Computed values

w-AlN, Ti–H complex (Ti_Al–H_i), charge 0, Cs symmetry, local vibrational mode: the highest of 3, mainly a stretch of Ti-H / RPBE at r2SCAN's lattice / wave number within the harmonic approximation: 1776 1/cm
unsupported 5-cation-layer HfO2 (101) slab cleaved from the tetragonal P42/nmc phase, indexed on a 3.6 × 3.6 × 5.2 Å cell, with 1 HCl taken up on each face per 45 Å² cell / one-shot HSE06 on r2SCAN+rVV10 orbitals and geometries (remark: this method missed its lab check; sensitive to the arrangement of H; the k-mesh can miss a band edge) / ionisation potential from the bulk valence band maximum averaged over the two faces: 8.84 eV
amorphous form of InGaZnO4, Ga atom (bonded to 5 O; to 4 O without the defect; 2.56 Å from the defect) at an O vacancy holding two H (charge +2; as one H on metal and a hydroxyl; the missing O was bonded to 1 In and 2 Ga; nearest metals Ga at 1.9 Å, Ga at 2.1 Å, In at 2.3 Å, Zn at 2.9 Å and Zn at 3.1 Å) / r2SCAN (remark: such values missed their lab check; a learned potential made the glass; includes a lasting rearrangement of the glass) / ⁷¹Ga quadrupole coupling constant (C_Q): -28.8 MHz / electric-field-gradient (EFG) asymmetry η: 0.89
neutral complex [Ce(C3H2O4)(OH)(H2O)6] in water, dodecahedral, doublet, ligand bound by 1 carboxyl O; ligand, in any protonation state: malonate / ωB97M-V/SMD//B3LYP-D4 with no outer waters / E_HOMO: -8.368 eV / E_LUMO (possibly a diffuse state): 0.395 eV / solvation free energy (continuum model): -356.5 kJ mol⁻¹ / total dipole moment: 24.87 D
hydroxylated hexagonal La2O3(0001) with a surface OH concentration of 10.0 × 10¹⁴ cm⁻², reaction OH* + EtSH → SEt* + H2O (surface group's replacement), 1.20 nm² cell / ωB97M-V//r2SCAN+rVV10 (remark: not checked against measurements; the product isn't quite the equation's) / reaction energy from separated reactants to separated products: -0.25 eV / energy of the adsorbed products relative to the separated reactants, before desorption: -0.76 eV / energy cost of desorbing the gaseous product from the surface: 0.51 eV
bare Rh(111), surface Rh atom (bonded to 9 Rh, and to C of the adsorbate; 0.1 Å above the adsorbate-free surface's top heavy atom; one of 2 alike) beside intact adsorbed benzotriazole, coverage 1.01 per nm² / PBEsol ΔSCF on r2SCAN+rVV10 geometries (remark: its lab check passed, but had no case like this) / Rh 3d5/2 core-level binding energy (CLBE, Fermi-level reference, aligned to one measured peak): 306.92 eV / Rh 3d5/2 CLS relative to the substrate component: -0.30 eV
the reaction HCHO* → HCO* + H* on Ir(111) precovered with 3.9 CH per nm², 1.03 nm² cell / harmonic transition-state theory on r2SCAN+rVV10//rev-vdW-DF2 (remark: the same calculation in rev-vdW-DF2 missed its lab check on clean surfaces' barriers; the saddle is mainly another motion than the bond's breaking) / log₁₀ of the forward rate constant kf (s⁻¹) at 200 °C: 11.9 / log₁₀ of the forward rate constant kf (s⁻¹) at 300 °C: 12.0 / log₁₀ of the forward rate constant kf (s⁻¹) at 400 °C: 12.1 / log10 of the reverse rate coefficient in s⁻¹ per surface site at 300 °C, for unit coverages of the reacting species: 5.0
Al/Ir-terminated IrAl(110) with adsorbed AlFI3 / rev-vdW-DF2 (remark: a bond is so stretched that an adsorbate may be little more than its pieces; some starts fell apart, so it may be short-lived) / d_Al–I of the adsorbed species: 2.50 Å
second intermediate in the aqueous cleavage of the Si-H bond of SiHF2-H by HF2⁻, 3 further explicit waters, etchant at 1 mol/L, associative path; at this point: adduct / ωB97M-V/SMD//B3LYP-D4 / Si–H(leaving group) Wiberg bond index: 0.73 / intrinsic atomic orbital partial charge on the central silicon atom: 1.50 e / IAO charge on the leaving H: -0.32 e
decomposition of surface-bound CH2C(C)C(C)CH2 to 2 surface-bound CH2CC fragments on the Ru(10-15) facet / harmonic transition-state theory on rev-vdW-DF2 (remark: this method missed its lab check on barriers) / log₁₀ of the forward rate constant kf (s⁻¹) at 200 °C: 4.3 / log₁₀ of the forward rate constant kf (s⁻¹) at 300 °C: 5.9 / log₁₀ of the forward rate constant kf (s⁻¹) at 400 °C: 7.0 / log10 of the reverse rate coefficient in s⁻¹ per surface site at 300 °C, for unit coverages of the reacting species: 0.7
N1 Ti2 [P4_2/mnm], C interstitial defect (C_i), another low site, C takes a site of N and pushes that atom out, C next to 6 Ti and 1 N, host N displaced off the lattice sites, 0.13 Å from the nearest ideal N site / r2SCAN+rVV10 on rescaled r2SCAN geometries (remark: not checked against measurements; the lowest interstitial has a host atom off its site, which may take a high barrier to reach) / relative energy (above r2SCAN's most stable site, which has C next to 6 Ti, host N displaced off the lattice sites; without zero-point energy): 0.05 eV
polar orthorhombic (Pca21) ZrO2 with Ge on 6.25% of the cation sites, (001) film at +1% biaxial strain, one quasi-random Zr30Ge2O64 cell, uniform polarization reversal with oxygen crossing the cation planes, through Pbcm / HSE06 on r2SCAN+rVV10 geometries / computed band gap Eg (at the transition state): 4.88 eV